DFT results

O4SiW (Pnna) by PBEsol -> density of states within about 0.4 eV of the Fermi energy 0.359 states/eV per atom
Ba3Hf3Mg2Sb10 (Amm2) by MS2 -> density of states within about 0.4 eV of the Fermi energy 0.540 states/eV per atom
gamma-ferrous orthosilicate (Fd-3m), in the Co2SiO4 lattice by PBE -> density of states within about 0.4 eV of the Fermi energy 0.402 states/eV per atom, spin polarisation in the vicinity of the Fermi level -99.92 %, maximum site-projected spin moment 3.421 μB [observed: unstrained Fe2SiO4 (Pnma): ordered moment = 4 μB (for Fe, 4.2 K, Fe II site)]
Mg14AlSb (P-6m2) by r2SCAN+D4 -> density of states within about 0.4 eV of the Fermi energy 0.373 states/eV per atom
Zr6TiN7 (R-3m) by r2SCAN -> density of states within about 0.4 eV of the Fermi energy 0.326 states/eV per atom
Mo2PtS8Ti (P3m1), +2% (0001) biaxial strain, out-of-plane dimension fixed by GFN1-xTB (tight binding) (remark: doubtful: it relaxed to a cell whose proportions differ from the given one's by over 8%) -> density of states within about 0.4 eV of the Fermi energy 0.506 states/eV per atom, strain energy 6.151 meV/atom, mean in-plane stress (negative in compression) 2.822 GPa
CHf3N3V (Amm2), spin polarization neglected by WC -> density of states within about 0.4 eV of the Fermi energy 0.409 states/eV per atom
Ti3TaAl8 (Imm2), -2% biaxial strain in the (010) plane by PBEsol -> density of states within about 0.4 eV of the Fermi energy 0.463 states/eV per atom, strain energy 10.16 meV/atom, mean in-plane stress (negative in compression) -5.186 GPa